| Compound | Theory | Remark | log10 of an upper bound on the high-pressure rate constant in s⁻¹ at 200 °C | log10 of an upper bound on the high-pressure rate constant in s⁻¹ at 300 °C | log10 of an upper bound on the high-pressure rate constant in s⁻¹ at 400 °C |
|---|---|---|---|---|---|
| the gas-phase reaction SbMe2(OEt) → SbMe2 + OEt | a collision-limit estimate on CCSD(T)//PBE0-D3(BJ) | not checked against measurements | -13.3 | -7.6 | -3.6 |
| the gas-phase reaction NbOCl3 → NbOCl2 + Cl | a collision-limit estimate on ωB97M-V//PBE0-D3(BJ) | not checked against measurements | -29.6 | -21.4 | -15.6 |
| gas-phase reaction GeF4 → GeF3 + F | a collision-limit estimate on CCSD(T)//PBE0-D3(BJ) | not checked against measurements | -39.9 | -29.8 | -22.7 |
| gas-phase reaction [AlMe2I]2 → 2 AlMe2I | a collision-limit estimate on CCSD(T)//PBE0-D3(BJ) | not checked against measurements | 7.0 | 9.1 | 10.6 |